crystal; system; functional; remark; result
β-Si3N4(0001) with mixed NH2 (6.0 per nm²) and NH (6.0 per nm²) termination; reaction N-H* + SiH(NMe2)3 → N-Si(NMe2)3* + H2 (first ligand exchange), periodic surface cell, 1.50 nm²; r²SCAN+rVV10; "this method missed its lab check on barriers; includes a rearrangement after desorption"; overall activation energy, largest rise from any state to a later one, with desorption included 1.96 eV
YScO3 (perovskite); Pnma (No. 62), zero-stress lattice, pseudocubic setting a ≤ b ≤ c, mechanically clamped single domain at 0 K; PBEsol; -; "static relative permittivity ε_r (lowest principal value) 22.2; second-largest principal static dielectric constant 25.6; static dielectric constant κ along the highest-permittivity principal axis 34.3"